{"formula": "an O vacancy near the interface of amorphous Al2O3 on amorphous InGa3Zn2O8", "case": "1.9 Å into the amorphous Al2O3 from interface 1, at a site bonded to 2 Al + 1 Ga", "xc": "DFT-HSE06", "remark": "one site in one model; one charge is only metastable; this method missed its lab check; includes rebonding", "vertical transition level relative to the a-InGa₃Zn₂O₈ valence band maximum, q = 0 → +1 [eV]": 1.01, "lattice relaxation energy following the vertical 0 → +1 transition [eV]": 1.99, "configuration coordinate displacement ΔQ for the +1/0 transition [amu^½ Å]": 7.9}